DFT results

tetragonal Mo4SiP in P4/mcc; r2SCAN meta-GGA; ρ_calc 8.66 g cm⁻³; formation energy ΔE_cp relative to the most competing phases 128 meV per atom; E_coh 5.42 eV per atom; DOS at E_F 0.68 per eV per atom
ZnInGaO4 in R3m; r2SCAN meta-GGA; magnetic moment 0.00 Bohr magnetons per atom
tetragonal AlGe3Si6 in I-4m2; PBEsol, quasi-harmonic to first order; mean linear thermal expansivity at 300 K calculated with the PBEsol functional 2.5 ×10⁻⁶ K⁻¹; mean linear CTE (300–1000 K, PBEsol) 3.4 ×10⁻⁶ K⁻¹; Grüneisen γ (PBEsol, 300 K) 0.35
Sm3Er3Tl2 in Im-3m; r2SCAN meta-GGA (remark: 4f moments left out); maximum local magnetic moment 0.36 μ_B; magnetic polarization J 0.15 T; magnitude of the spin polarization at the Fermi level 15 %; energy of the lowest non-ferromagnetic order relative to the ferromagnetic state 11 meV per magnetic atom
triclinic PbHgI4 in P1; r2SCAN+rVV10; average volume per atom 41.3 Å³/atom
hexagonal CsPbSn4 in P6/mmm; r2SCAN+rVV10; calculated energy gap 0.00 eV
tetragonal BaPt(CN)4 in P4/mmm; r2SCAN+rVV10; E_f -0.25 eV per atom
tetragonal LuOBr in P4/nmm; vdW-DF3-opt2; ρ_calc 7.69 g cm⁻³; formation energy ΔE_cp relative to the most competing phases 20 meV per atom
rhombohedral GeCN2 in R-3m; r2SCAN+D4; electron band mass 0.48 m0
rhombohedral YGaS3 in R3m; r2SCAN+rVV10; electron band mass 0.24 m0
cubic perovskite LaGaO3; HSE06 hybrid DFT; magnetic moment 0.00 Bohr magnetons per atom
monoclinic CuAuH2Se2 in P2/c; r2SCAN+D4; E_f 0.02 eV per atom
CaHg2F4 in I4/mmm; HSE06, on the structure from r2SCAN; ε_∞ (HSE06) 3.16
trigonal BaZnO2 in P3121; r2SCAN meta-GGA; highest piezoelectric coupling k² for thickness-longitudinal vibration 3.2 %; maximum longitudinal piezoelectric strain coefficient 11.4 pC/N; maximum longitudinal piezoelectric stress coefficient 0.73 C/m²; maximum longitudinal piezoelectric voltage coefficient 85.1 mV m/N; hydrostatic piezoelectric coefficient d_h 0.0 pC/N; maximum shear-mode piezoelectric charge coefficient 22.9 pC/N
Ta2O4ICl in Amm2; HSE06 hybrid DFT; calculated minimum vertical gap between the valence and conduction bands 1.89 eV
monoclinic SrSc2Te4 in P2/m; r2SCAN+rVV10; ρ_calc 4.91 g cm⁻³; formation energy ΔE_cp relative to the most competing phases 35 meV per atom; E_coh 4.50 eV per atom
trigonal AgMoAsO6 in P3; r2SCAN meta-GGA; ρ_calc 5.60 g cm⁻³; E_coh 4.54 eV per atom
orthorhombic SrSn in Cmcm; r2SCAN+rVV10; maximum directional plasma frequency ω_p,max 3.15 eV; range of the plasma energy ħω_p over all directions (highest minus lowest) 1.39 eV
monoclinic Mg2NbN3 in Cc; r2SCAN+rVV10; magnetic moment 0.00 Bohr magnetons per atom
orthorhombic Mg2Os(CN)6 in Immm; r2SCAN+rVV10; ρ_calc 1.86 g cm⁻³; formation energy ΔE_cp relative to the most competing phases 218 meV per atom; E_coh 6.03 eV per atom
trigonal CdAs2O6 in P-31m; HSE06 hybrid DFT; calculated energy gap 4.16 eV
cubic Ba2PbTiO6 in Fm-3m; HSE06 hybrid DFT; calculated energy gap 2.95 eV
monoclinic Ca2YO3 in C2/m; r2SCAN meta-GGA; average volume per atom 13.7 Å³/atom
trigonal Cr2UO6 in P-31m; r2SCAN+U; maximum local magnetic moment 2.36 μ_B; magnetic polarization J 0.00 T; energy of the lowest non-ferromagnetic order relative to the ferromagnetic state -37 meV per magnetic atom
rhombohedral CaAlCH in R-3m; r2SCAN meta-GGA; magnetic moment 0.00 Bohr magnetons per atom
tetragonal Zn4BeO5 in I-4; r2SCAN, averaged at 300 K; average effective mass of holes 2.02 m0
hexagonal In2NbMoS4 in P-6m2; rev-vdW-DF2; magnetic moment 0.00 Bohr magnetons per atom
trigonal Cd3Si8C8 in P3m1, wavelength: 633, thickness: 10; r2SCAN meta-GGA; smallest principal value of ħω_p 0.00 eV; ratio of the two largest principal plasma energies (smaller/larger) 1; reflectivity R(λ = 633 nm) 65 %; negative of the ratio of the real to the imaginary part of the permittivity at 633 nm 0.86; CIE L* 82; a* (+ red, − green) -10
tetragonal Ba2ScHO3 in I4mm; r2SCAN+rVV10; calculated minimum vertical gap between the valence and conduction bands 4.19 eV
tetragonal InAl3As4 in I-42m; r2SCAN+rVV10; E_f -0.54 eV per atom
monoclinic SnGeF4 in P21; r2SCAN+rVV10; ω_max(Γ) without LO-TO splitting 501 cm⁻¹; frequency of the most intense Raman mode in the 120–400 cm⁻¹ range 387 cm⁻¹; differential Raman cross-section per unit volume of the most intense peak between 120 and 400 cm⁻¹ 53.8 10⁻⁹ per cm and steradian; combined scattering efficiency of all Raman peaks from 120 to 400 cm⁻¹ (longitudinal optical phonons omitted) 232.8 10⁻⁹ per cm and steradian; Raman area ratio A_peak/A_total (strongest peak within 120–400 cm⁻¹ over full spectrum) 13 %
BaAu2Sb2 in P4/nmm; r2SCAN meta-GGA; majority-minus-minority spin polarisation of the current 0.0 %; smallest unscreened plasma frequency for any polarisation direction 2.57 eV; maximum directional plasma frequency ω_p,max 4.83 eV; resistivity–mean free path product 19.8 10⁻¹⁶ Ω m²; minimum ρλ over the transport axes 15.4 10⁻¹⁶ Ω m²; resistivity–mean free path product along the least favorable axis 45.5 10⁻¹⁶ Ω m²